crystal, space group, functional, largest local moment [μ_B], volume magnetization μ0M [T], FM stabilisation energy against the most favourable competing order [meV per magnetic atom]
AgNiCrF6, R3, DFT (PBE), 2.43, 0.49, 9